Simulation summary

| formula | symmetry | system | method | remark | result |
|---|---|---|---|---|---|
| SnGeTe2 | Pmn21 | -0.75% biaxial strain in the (010) plane | rVV10 | - | longest distance from Te to its first shell of neighbours 3.038 Å; strain normal to the (010) plane 0.288 % |
| Hg3CdSTe3 | Pmm2 | +0.75% axial strain in the [100] direction | DFT (PBE) | - | longest distance from Te to its first shell of neighbours 2.900 Å; mean transverse strain -0.244 % |
| In4TeSe2S | Fmm2 | - | DFT-LDA | - | longest distance from Te to its first shell of neighbours 2.791 Å |
| FeTeS | P21/c | +1% axial strain in the [010] direction | DFT (PBE) | - | longest distance from Te to its first shell of neighbours 2.744 Å; mean transverse strain -0.142 % |
| iron(II) telluride | Cmme | - | rev-vdW-DF2 | - | longest distance from Te to its first shell of neighbours 2.532 Å |
| Mg3ZnTe4 | Cmmm | +1.5% uniaxial strain along [001] | r2SCAN meta-GGA | - | longest distance from Te to its first shell of neighbours 3.143 Å; mean transverse strain -0.281 % |
| marcasite-type ruthenium ditelluride | Pnnm | +1.2% axial strain in the [100] direction | DFT (PBE) | - | longest distance from Te to its first shell of neighbours 2.952 Å; mean transverse strain -0.327 % |
| β-molybdenum ditelluride | - | (001) in-plane biaxial strain of -0.8% | PBE+D3(BJ) | - | longest distance from Te to its first shell of neighbours 2.793 Å; strain normal to the (001) plane 0.894 % |
| CuScOTe | Pmm2 | (001) in-plane biaxial strain of +1% | DFT (PBEsol) | - | longest distance from Te to its first shell of neighbours 2.539 Å; strain normal to the (001) plane -0.920 % |
| ZrHfSe2Te2 | P2/m | +1.2% axial strain in the [001] direction | r2SCAN+D3(BJ) | - | longest distance from Te to its first shell of neighbours 2.906 Å; mean transverse strain -0.204 % |
| CoFeSeTe | Pmm2 | (001) in-plane biaxial strain of -2.25% | rev-vdW-DF2 | - | longest distance from Te to its first shell of neighbours 2.467 Å; strain normal to the (001) plane 1.919 % |
| Ti2W2SeSTe6 | Pm | (001) in-plane biaxial strain of +0.75% | rev-vdW-DF2 | - | longest distance from Te to its first shell of neighbours 2.813 Å; strain normal to the (001) plane -0.522 % |
| BiSb5Te9 | Cm | (001) in-plane biaxial strain of -2.4% | PBE+D3(BJ) | - | longest distance from Te to its first shell of neighbours 3.194 Å; strain normal to the (001) plane 2.607 % |
| SnHgSeTe | Pm | +1.6% biaxial strain in the (100) plane | rVV10 | - | longest distance from Te to its first shell of neighbours 3.447 Å; strain normal to the (100) plane -1.496 % |
| Ge2SeTe | Cm | +0.75% axial strain in the [010] direction | r2SCAN meta-GGA | - | longest distance from Te to its first shell of neighbours 3.412 Å; mean transverse strain -0.311 % |
| MoW3Te8 | Imm2 | -0.75% uniaxial strain along [001] | rev-vdW-DF2 | - | longest distance from Te to its first shell of neighbours 2.737 Å; mean transverse strain 0.139 % |
| WMo3S3Te5 | Pm | at 2 GPa | rev-vdW-DF2 | - | longest distance from Te to its first shell of neighbours 2.736 Å; change in volume -4.494 % |
| AuGaSeTe | R3m | -0.5% biaxial strain in the (0001) plane | DFT (PBEsol) | doubtful | longest distance from Te to its first shell of neighbours 2.887 Å |
| HgCd5Te6 | C2/m | pressure: 3 GPa | DFT (PBE) | - | longest distance from Te to its first shell of neighbours 3.060 Å; change in volume -8.508 % |
| ZnHg2Te3 | Imm2 | +2% axial strain in the [010] direction | DFT (PBE) | - | longest distance from Te to its first shell of neighbours 2.897 Å; mean transverse strain -0.609 % |
| SnGe3Se3Te | Pm | -0.75% axial strain in the [010] direction | rev-vdW-DF2 | - | longest distance from Te to its first shell of neighbours 2.842 Å; mean transverse strain 0.264 % |
| BiSbGa2Te6 | Pm | -0.75% axial strain in the [010] direction | PBE+D3(BJ) | - | longest distance from Te to its first shell of neighbours 3.177 Å; mean transverse strain 0.250 % |
| Mo2W2Te5SSe2 | Cm | (100) in-plane biaxial strain of +2.4% | r2SCAN+rVV10 | - | longest distance from Te to its first shell of neighbours 2.758 Å; strain normal to the (100) plane -1.229 % |
| Sb4STe5 | Pm | -1.5% axial strain in the [001] direction | PBE+D3(BJ) | - | longest distance from Te to its first shell of neighbours 3.205 Å |